Simulation summary

HSE run on h-BN (P63/mmc), O on N's site next to O on N's site, at the measured lattice, charge -1, spin 1/2, about C1 symmetry, nucleus: N with 3 B at 1.40 to 1.45 Å, 2.39 Å from the atom with the most spin finished: ¹⁴N principal hyperfine coupling constant (smallest in magnitude) = -0.40 MHz, nitrogen-14 hyperfine interaction tensor eigenvalue with the middle absolute value = -0.52 MHz, ¹⁴N hyperfine A-tensor eigenvalue with the largest absolute value = 3.55 MHz, core-polarization correction to the ¹⁴N Fermi-contact hyperfine coupling = -0.68 MHz